Simulation summary

## subsurface F_i beneath Al/Ir-terminated IrAl(110), weakest-bound F at 5.9 atoms/nm² (3/cell), most stable site at 2.15–4.3 Å depth, others still adsorbed
RPBE on rescaled rev-vdW-DF2 geometries results
remark: the same calculation in rev-vdW-DF2 missed its lab check on pure metals; a whole plane shifted sideways, so it may depend on the slab's size; metastable, as a structure with a displaced host atom lies over 1 eV lower
energy relative to the adsorbed state F*: 5.38 eV